Task: estimate the rev-vdW-DF2 result for the reaction ScCl* → Sc* + Cl* on Al/Sc-terminated Al3Sc(111) precovered with 12.1 N per nm² (1.16 nm² cell) (remark: this method missed its lab check on clean surfaces' barriers; the surface itself rearranges; the layer rearranges into a higher form than its reference, and a lower one may exist; the layer rearranges into a lower form than its reference; the layer has a lower arrangement that the search missed; the barrier may be too high, as the path starts above the reactants' lowest state; may include a further rebuilding of the surface).
Answer: reverse reaction barrier with respect to separately adsorbed products 0.82 eV